Simulation summary

magnesium tetraboride (space group No. 62), Li atom occupying a B lattice site (LiB) (5-fold site), 1 out of 32
functional: GGA-PBEsol
substitution energy: 3.64 eV